According to rev-vdW-DF2, the band of the Si-O stretch of O bonded to Hf and Si (mixed with the symmetric Hf-O stretch of O bonded to Hf and Si; motion of the slab's own bonds; the higher in wavenumber of 2 such; one mode per cell) at the reacting site before the step (O)2HfCl2* + H2O → (O)2HfCl(OH)* + HCl (earlier: HfCl4 binds at O-H and loses Cl as HCl, then the grafted group loses Cl as HCl to another O-H) on a-SiO2 terminated by OH at an areal density of 4.1 nm⁻² (computational cell 1.5 nm² in area) (remark: not checked against measurements; one small patch, and a learned potential made the glass) has an infrared band strength per cell for out-of-plane polarisation of 370 km/mol. According to r2SCAN+rVV10, the band of the antisymmetric stretch of H bonded to Ge and Si (one mode per cell) at the reacting site after the step Cl* + H* → HCl(g) (with both atoms from the first of two neighbouring top atoms that aren't dimerised (SiH-Cl and GeH-H); each site atom also has an outer H) on (001) face of silicon (2×1 structure, rest of the surface covered with H) (computational cell 2.4 nm² in area) (remark: not checked against measurements; the product may have lower forms) has an infrared band strength per cell for out-of-plane polarisation of 8.8 km/mol.